{"compound": "RhS2O6F2", "space_group": "#2", "method": "r2SCAN+rVV10", "electrons per atom (filled shells, F 2p)": 5.1, "band centre from the valence band top (filled shells, F 2p) [eV]": -6.80}